Simulation summary

| Formula | System | Method | Remark | Vertical emission energy if radiative (electron capture at charge +2) [eV] |
|---|---|---|---|---|
| m-HfO2 | nitrogen–hydrogen complex (N_{O}–H_{i}), O site surrounded by 3 Hf atoms averaging 2.08 Å away, m_tot(q = +2) = 0 μB, m_tot(q = +1) = 1 μB | HISS | a lower electronic state was found; one charge is never the lowest (negative U); such values missed their lab check | 0.17 |